DFT results

r2SCAN+D3(BJ)-ATM run on Al6P5As (#5) finished: cell volume per atom = 21 Å^3/atom
DFT (PBEsol) run on NiHfGe2 (#31) finished: cell volume per atom = 16 Å^3/atom
r2SCAN meta-GGA run on Ta7Ge (Fmmm) finished: cell volume per atom = 18 Å^3/atom
r2SCAN meta-GGA run on CuBSTe (#24) finished: cell volume per atom = 18 Å^3/atom
r2SCAN meta-GGA run on Ni2Ru4VTi (#65) finished: cell volume per atom = 13 Å^3/atom
HSE06+D3 run on AlSiS3 (#162) finished: cell volume per atom = 20 Å^3/atom
DFT (PBEsol) run on ordered BaSr0.5Ca0.5Bi (#115) finished: cell volume per atom = 39 Å^3/atom
rigid-ion Morse (force field) run on ordered Ge0.5Sn0.25Si0.25O2 (#2) finished: cell volume per atom = 10 Å^3/atom